Calculated properties

Calculations on BeMg₂ZnSeTe₃ (space group Amm2, no. 38) with DFT-LDA yield a theoretical direct gap E_g,dir of 1.123 eV.

With HSE06 hybrid DFT, we obtain for ordered Y₂Si₁.₅Ge₀.₅O₇ (space group Pm, no. 6) a theoretical direct gap E_g,dir of 6.550 eV.

Calculations on ordered ZnGePSb₀.₅As₀.₅ (space group P1, no. 1) ((001) biaxial strain, ε = +1.6%) with TASK yield a theoretical direct gap E_g,dir of 1.115 eV.

With GGA-PBEsol, we obtain for ordered In₀.₅Al₀.₅N (space group I-42d, no. 122) ([001] axis strained by -1.5%, remaining dimensions unchanged) a theoretical direct gap E_g,dir of 1.373 eV. Experimentally, In0.5Al0.5N (alloy, wurtzite, P63mc) has an optical gap of 2.56 eV (film, sputtered on sapphire, degenerate n-type 10^20-10^21 cm-3, Burstein-Moss shifted).